Calculated properties

Compound, Space group, Functional, Remark, Energy of mixing from TiS2 and TiO2 in the P-3m1 structure [meV/atom]
Ti₃S₂O₄, "C2/m, monoclinic", DFT (LDA), doubtful: it includes the strain energy of another functional's geometry, 16.42
Ti₃SO₅, "P31m, trigonal", r²SCAN+D3(BJ), doubtful: the cell and its end members may not have kept one structure, 17.83